DFT results

| Compound | Space group | Case | Method | Remark | Result |
|---|---|---|---|---|---|
| amorphous InGaZnO4 of low density (5.24 g/cm³) | - | Zn atom (neighbours O at 1.87, 1.95 and 1.96 Å; nearest metal Ga at 3.10 Å), defect-free, quenched sample 3 | r2SCAN | not checked against measurements; a learned potential made the glass | initial-state Zn 1s core-level binding energy shift relative to the Zn average in the defect-free film 0.80 eV |
| cubic Cu | No. 225 | ruthenium impurity atom on the (100) facet, substitutional Ru on a mid-terrace top-layer Cu site of unreconstructed vicinal (9 $\bar{1}$ 1), 11.4 Å wide terraces, one Ru every 7.6 Å along the [011] step direction | PBEsol | - | μ(Ru) 0.4 Bohr magnetons |
| bare Ir(111) | - | surface Ir atom (bonded to 9 Ir, and to Hf of the adsorbate; level with the adsorbate-free surface's top heavy atom; one of 3 alike) beside reacted HfI4 (split into HfI3 (on Ir) and I (on Ir)), coverage 0.98 per nm² | r2SCAN on r2SCAN+rVV10 geometries | other products may be lower | ground-state partial charge on Ir from Bader analysis -0.30 e; Bader charge of Ir with the core hole (hole charge included) -0.43 e; spread of initial-state Ir 4f7/2 binding-energy shifts over like sites (maximum minus minimum) 0.08 eV |
| aqueous conversion of [Cu(C6H5O7)(H2O)]²⁻ (roughly tetrahedral, singlet, ligand bound by 1 alcohol OH and 2 carboxyl O, protonated at coordinated alcohol O) to [Cu(C6H5O7)(H2O)2]²⁻ (tetrahedral, singlet, ligand bound by 1 alcohol OH and 1 carboxyl O, protonated at coordinated alcohol O) | - | balanced by liquid water; ligand, in any protonation state: citrate | ωB97M-V/SMD//B3LYP-D4 with no outer waters | not checked against measurements | standard Gibbs energy change (ΔG°, 25 °C) 10.1 kJ mol⁻¹ |
| interstitial hydrogen close to the interface between Al$_2$O$_3$ and Al$_{0.25}$Ga$_{0.75}$N(0001) | - | 4.6 Å into the Al0.25Ga0.75N from interface 1, the Ga face, (0001), of Al0.25Ga0.75N against Al2O3, bonded to 1 N at charge +1, bonded to 1 Al + 2 Ga at charge -1, Fermi level at the VBM of Al0.25Ga0.75N, against H2 molecules | HISS | one site in one model; not checked against measurements | defect formation energy in charge state +1 -1.36 eV |
| wurtzite GaN containing 50 at.% scandium relative to total cations | - | (0001) layer biaxially strained by 0%, one Ga$_{24}$Sc$_{24}$N$_{48}$ quasirandom cell, no configurational averaging | PBEsol | not checked against measurements | longitudinal sound velocity v$_{33}$^D 6.39 km s⁻¹ |
| amorphous In-Zn oxide (In:Zn = 1:3) | - | Zn atom (bonded to 4 O; 3.52 Å from the defect) at an O vacancy (charge +2; the missing O was bonded to 2 In and 2 Zn; nearest metals In at 2.1 Å, Zn at 2.6 Å, Zn at 2.6 Å, In at 2.7 Å and Zn at 3.2 Å) | HSE06 on r2SCAN geometries | such values missed their lab check; a learned potential made the glass; includes a lasting rearrangement of the glass | electric quadrupole interaction constant C_Q(⁶⁷Zn) -9.2 MHz |
| monoclinic HfO$_2$ | No. 14 | Sn atom occupying a Hf lattice site, charge +1, spin 1/2, about C1 symmetry, nucleus: Hf with 7 O at 2.04 to 2.24 Å, 2.24 Å from the atom with the most spin | PBEsol on HSE06 geometries | the isotropic part lacks core polarization | isotropic component of the ¹⁷⁷Hf hyperfine tensor -9.89 MHz; b(¹⁷⁷Hf) in A∥ = a + 2b -0.34 MHz |
| electron-attachment-induced cleavage of vapor-phase RuBr$_3$ into neutral RuBr$_2$ and the atomic bromine anion | - | - | PBE0-D3(BJ)//ωB97X-D3(BJ) | not checked against measurements | E$_{th}$ (thermochemical, 0 K) -1.22 eV |
| polar orthorhombic (Pca21) Hf0.5Zr0.5O2 with Si on 6.25% of the cation sites | - | (111) film at -2% biaxial strain, one quasi-random Hf15Zr15Si2O64 cell, single domain, axis 1 the long one and 3 along the polarization as counted from fluorite | LDA | not checked against measurements | piezoelectric charge constant d$_{33}$,f of a clamped film, perpendicular to the film plane -8.46 pm/V |
| interstitial F in a non-crystalline In-Ga-Zn mixed oxide (In:Ga:Zn = 3:1:2 by moles of metal) | - | Q = -1, fluoride ion, CN = 3, r(In–F) = 2.26/2.27/2.48 Å | r2SCAN | a learned potential made the glass | highest harmonic wavenumber of the defect with the host atoms frozen 314 cm-1; net atomic charge of that F from Bader analysis -0.81 e |
| single Cu interstitial in amorphous SiOₓ, x = 1.75 | - | charge q = +2, E$_F$ − E$_{VBM}$ = E$_g$/2, mean of the per-cell minimum-energy sites | PBEsol on r2SCAN geometries | not checked against measurements; the glass is a bond-switching model; charge or spin leaves the guest in some cells | solution energy relative to bulk Cu 5.80 eV; solution energy (atomic Cu reference) 1.73 eV |
| Br substituting for one Nb atom at a depth of 0.7 Å in Si-terminated NbSi$_2$(10$\bar{1}$2) | - | Br shifts off the site during geometry optimization | rev-vdW-DF2 | a host atom moved far off its site | h_Br above the clean-surface top atomic plane 0.82 Å; deviation of the bromine atom from the regular lattice position 1.93 Å; nearest-neighbor Br–Si distance 2.56 Å; nearest-neighbor Br–Nb distance 2.87 Å; net Bader charge of Br -0.51 e; maximum host-atom displacement Δr$_{max}$ 1.34 Å |
| Pca2₁ ZrO$_2$ with 6.25% Ti on the cation sites | - | (111) thin film, +1% epitaxial strain, one Zr$_{30}$Ti$_2$O$_{64}$ SQS supercell, lowest unconstrained path found for ferroelectric switching of 32 f.u. | r2SCAN | not checked against measurements | ΔE$_{sw}$ (switching barrier) 22.0 meV per formula unit |
| a-In–Ga–Zn–O with cation ratio In:Ga:Zn = 4:1:1 | - | In atom (bonded to 6 O; 3.93 Å from the defect) at an O vacancy (charge 0; the missing O was bonded to 2 In and 2 Ga; nearest metals Ga at 1.5 Å, Ga at 1.7 Å, In at 2.3 Å, In at 2.4 Å and Ga at 3.4 Å) | r2SCAN | not checked against measurements; a learned potential made the glass; the structure isn't a minimum in HSE06; with the core hole its sign may differ | initial-state In 1s core-level binding energy shift relative to the In average in the defect-free film -0.25 eV; defect-induced initial-state shift in the In 1s binding energy of the same atom 0.08 eV |
| Si$_{32}$P$_4$O$_{74}$ model of phosphosilicate glass with one phosphorus atom per eight silicon atoms | - | reaction P=O + NH3 → P(NH2)-OH of one molecule with one P=O bond, at one 1.45 Å double bond between the attacked P (bonded to 4 O) and O (bonded to 1 P), selected for its low transition state | PBE0-D3(BJ) on r2SCAN+rVV10 geometries | barely checked against measurements; the glass is a bond-switching model; other bonds change too; probably about 0.2 eV too low, to judge by coupled cluster on molecules; includes the molecule's move from another atom, where it may react more easily | transition-state energy above the molecule's lowest state beside the bond 1.65 eV |
| gaseous Ru(PF3)3⁻ | - | doublet, anion of: tris(trifluorophosphine)ruthenium | ωB97X-D3(BJ) | - | zero-point energy 0.834 eV |
| amorphous In-Ga-Zn oxide (In:Ga:Zn = 2:1:1) | - | O atom (bonded to 1 In and 3 Zn; 3.90 Å from the defect) at interstitial H (charge -1; as a hydroxyl; nearest metals Ga at 2.3 Å, Ga at 2.4 Å, Zn at 2.6 Å, Zn at 2.6 Å and Zn at 2.6 Å) | r2SCAN | such values missed their lab check; a learned potential made the glass; it may ionize in a larger cell; metals trap two of the electrons, and in HSE06 such forms are almost never as stable as charge +1 | oxygen-17 quadrupolar coupling C_Q -2.39 MHz; asymmetry η$_Q$ of the quadrupole coupling tensor 0.71 |
| polar dissociation of an isolated AlHBr molecule to AlBr⁺ and H⁻ by electron impact | - | - | PBE0-D3(BJ)//ωB97X-D3(BJ) | not checked against measurements | E$_{th}$ (thermochemical, 0 K) 9.92 eV |
| the aqueous cleavage of the Si-H bond of SiH(SiH3)2-H (a cluster model of silicon) by F⁻ | - | 2 further explicit waters, etchant at 1 mol/L, associative path | ωB97M-V/SMD//B3LYP-D4 | this method missed its lab check; the change with temperature is unreliable | Gibbs free energy barrier at 80 °C (largest rise from the reactants or any preceding minimum) 118.5 kJ mol⁻¹; log10 of the Eyring rate constant per bond (s⁻¹) at 80 °C and 1 M etchant -4.7 |
| silicon-doped wurtzite AlN (12.5% of the cation sites) with 4.17% compensating cation vacancies | - | zero pressure, single Al$_{40}$Si$_6$N$_{48}$ SQS realization, lowest switching path found with all atoms free to move independently, 48 f.u. | LDA | not checked against measurements | ΔE$_{sw}$ (switching barrier) 83.0 meV per formula unit |
| amorphous Al2O3 with 7.2 F per nm² | - | C atom (bonded to 3 H and In; one of 2 alike) of intact adsorbed InMe3, coverage 0.90 per nm² | HSE06 ΔSCF on r2SCAN+rVV10 geometries | its lab check passed, but had no case like this; one small patch, and a learned potential made the glass; the surface is metastable, as it has a lower form; at best metastable, as a reacted form is lower; a bond of the surface opens | C 1s XPS peak position on a binding-energy scale zeroed at the adsorbate-free surface's vacuum level and calibrated with one measured line 290.73 eV |
| hexagonal Ru | No. 194 | Rh replacing Ru at the 1/3⟨11-20⟩(0001) edge dislocation, dislocation with 1/3⟨11-20⟩ Burgers vector on the (0001) slip plane, line parallel to ⟨1-100⟩, supercell length 9.3 Å per defect along the line | PBEsol | - | Rh nearest-neighbour distance at the dislocation core 2.58 Å; Löwdin atomic charge of Rh at the dislocation core 0.15 e; separation between the most favourable binding site and the centre of the dislocation core 2.3 Å; excess Voronoi volume of its most stable site in the clean dislocation core 11.2 % |
| aqueous oxidation of the Si-Si bond of Si(SiH3)(OH)2-SiH3 (a cluster model of silicon) by H2O2 with H3O⁺ | - | 3 extra waters included explicitly, relative to the preassociated etchant at 1 M, multistep oxidation path | ωB97M-V/SMD//B3LYP-D4 | this method missed its lab check | gas-phase electronic contribution to ΔG‡ at 25 °C -22.2 kJ mol⁻¹; continuum solvation contribution to ΔG‡ at 25 °C 54.4 kJ mol⁻¹; ΔZPVE term in ΔG‡ (25 °C) 3.0 kJ mol⁻¹; thermal enthalpy term in the activation free energy at 25 °C -1.6 kJ mol⁻¹; entropy term (-TΔS) of the free energy barrier at 25 °C 57.0 kJ mol⁻¹ |
| bare Mo(110) | - | bis(tert-butylimido)bis(dimethylamido)molybdenum adsorbed on a full inhibitor layer of bis(dimethylamino)dimethylsilane (bound by SiMe2(NMe2)2 → SiC6H17N2* + ½ H2; 2.0 per nm²), 1.54 nm² cell | rev-vdW-DF2//r2SCAN+rVV10 | not checked against measurements | E$_{ads}$ of the molecule (negative = bound) -0.66 eV |
| vdW heterojunction of 1L SnSe$_2$ on 1L GaSe with antiparallel AbbA-CbA stacking order | - | anion positions in capital letters, lowest plane first, strained to remove the lattice mismatch | rev-vdW-DF2 | not checked against measurements | calculated energy gap 0.47 eV |
| cation-codoped polar orthorhombic ZrO$_2$ containing Lu (12.5% of cation sites) and Nb (12.5% of cation sites) | - | no applied stress, one quasirandom Zr$_{24}$Lu$_4$Nb$_4$O$_{64}$ supercell, single-domain homogeneous reversal by way of the T phase (P4_2/nmc) | LDA | not checked against measurements | ΔE$_{sw}$ (switching barrier) 34.3 meV per formula unit; end-point energy difference of the switching path (final minus initial) at fixed dopant arrangement -1.1 meV per formula unit; spontaneous polarization P$_s$ (half the switched charge along c) 57.0 μC/cm² |
| amorphous organosilicate dielectric (SiCOH) averaging 0.33 methyl groups per silicon atom (simulated as Si$_{30}$C$_{10}$O$_{55}$H$_{30}$) | - | reaction Si-O + HCl → Si-Cl + H-O of one molecule with one Si-O bond, attack on Si bonded to 3 O and 1 C, cleaving one typical 1.63 Å bond to O that bridges 2 Si at 144° | r2SCAN on r2SCAN+rVV10 geometries | the same calculation in r2SCAN+rVV10 missed its lab check on reaction energies; the glass is a bond-switching model | product-state energy with the free molecule plus empty glass as the zero of energy (negative = more stable) 1.35 eV |
| Ga-adatom-stabilized clean GaN(000$\bar{1}$)-(2×2) surface | - | neutral O atom on N's site, 1.05 nm² supercell | r2SCAN+rVV10 | this method missed its lab check; the polar slab has an unscreened field; the reference has a trapped carrier, so it depends on that one's depth | segregation energy from the fifth atomic layer to the top atomic layer (a threefold site) (negative if favourable) -1.08 eV |
| 3C-SiC | F-43m | interstitial Ta, charge +3, no free-carrier scattering, 1e20 defects/cm³ | PBEsol (partly with r2SCAN force constants) + T-matrix and Boltzmann transport | the same calculation in r2SCAN missed its lab check on dopants that give free carriers; the defect's scattering is probably a little low; from a small supercell, whose images affect the defect strongly; rough, as a distortion around the defect is nearly unstable | ⟨τ$_{ph}$-def⁻¹⟩ at 2 THz (IFC perturbation only) 3.2 ns⁻¹; ⟨τ$_{ph}$-def⁻¹⟩ at 3 THz (IFC perturbation only) 160 ns⁻¹; ⟨τ$_{ph}$-def⁻¹⟩ at 4 THz (IFC perturbation only) 65 ns⁻¹; ⟨τ$_{ph}$-def⁻¹⟩ at 6 THz (IFC perturbation only) 67 ns⁻¹; ⟨τ$_{ph}$-def⁻¹⟩ at 8 THz (IFC perturbation only) 160 ns⁻¹; ⟨τ$_{ph}$-def⁻¹⟩ at 12 THz (IFC perturbation only) 190 ns⁻¹ |
| As dangling bond (backed by one As, one Ga and one In) with added H near the interface of Al2O3 on As-terminated In0.5Ga0.5As(001) | - | 1.3 Å inside In$_{0.5}$Ga$_{0.5}$As from interface 2, where its bottom As-terminated (001) surface meets Al$_2$O$_3$ | HISS | one site in one model; the defect moves or rebonds away from this site; a lower structure may be missing; not checked against measurements | E$_{bind}$(H) (relative to the isolated atom, ε$_F$ at the VBM of In$_{0.5}$Ga$_{0.5}$As, positive if exothermic) 2.99 eV |
| InP(110) + 5.4 H/nm² (adsorbed on the bare surface) | - | reaction 1/2 H2(g) → H(surface), 1.47 nm² supercell | (RPA+rSE)@PBEsol//r2SCAN+rVV10 | r2SCAN+rVV10 missed its lab check on metals | average reaction energy from zero to this coverage -0.14 eV |